{"formula": "Mn3Ni7Ge2", "sg": "I4/mmm, #139", "xc": "r2SCAN", "resistivity–mean free path product along the worst axis [×10⁻¹⁶ Ω m²]": 23.4, "spin polarization of the current [%]": 89}
{"formula": "K2Na2TeS", "sg": "P4mm, #99", "xc": "r2SCAN", "r2SCAN E_g w/o SOC [eV]": 2.59}
{"formula": "K2LiGaF6", "sg": "Fm-3m", "xc": "r2SCAN", "electron effective mass [m₀]": 0.68}
{"formula": "AuAlSe2", "sg": "C2", "xc": "r2SCAN+rVV10 shifted to the HSE06 gap", "refractive index in the long-wavelength limit": 2.64, "clamped-ion dielectric permittivity ε(∞)": 6.96, "real refractive index (589 nm)": 2.84, "birefringence in the long-wavelength limit": 0.357, "birefringence (λ = 589 nm)": 0.439, "direct absorption onset at α = 1 μm⁻¹ [eV]": 2.82}
{"formula": "VW3(PO4)6", "sg": "P1, #1", "xc": "r2SCAN+U", "N_V (300 K) [per cm³]": 7.8e+20, "separation of the two highest valence bands in the VBM spin channel [eV]": 0.01, "splitting between the highest spin-up and highest spin-down valence states [eV]": 2.04}
{"formula": "HfNi3Pt4", "sg": "I4/mmm, #139", "xc": "r2SCAN", "density of states at the Fermi energy [per eV per atom]": 0.93}
{"formula": "Ba3CaCuSi6O17", "sg": "Ama2, #40", "xc": "r2SCAN+U", "E_VBM − E_VBM(opposite spin) [eV]": 0.49, "opposite-spin conduction band edge above the CBM [eV]": 1.90}
{"formula": "CsPuGeSe3", "sg": "P2_1/m, #11", "xc": "r2SCAN+rVV10", "N_V (300 K) [per cm³]": 3.3e+20, "separation of the two highest valence bands in the VBM spin channel [eV]": 0.00, "splitting between the highest spin-up and highest spin-down valence states [eV]": 0.71}